Calculated properties

[r²SCAN] TiPt₅Zn₄ (No. 123): volume = 14.4 Å³/atom
[r2SCAN+rVV10] NH₄LuCl₄ (No. 15): electrons per atom (filled shells, N 2p) = 4.2, band centre from the valence band top (filled shells, N 2p) = -7.35 eV, electrons per atom (filled shells, H 1s) = 0.4, band centre from the valence band top (filled shells, H 1s) = -7.35 eV, electrons per atom (filled shells, Lu 5d) = 1.3, band centre from the valence band top (filled shells, Lu 5d) = -2.00 eV
[HSE06] Li₁₅Ta₁₆O₄₈ (No. 146): computed band gap = 0.00 eV
[r²SCAN] LaHfCo (No. 129): net magnetic moment = 0.00 μB/atom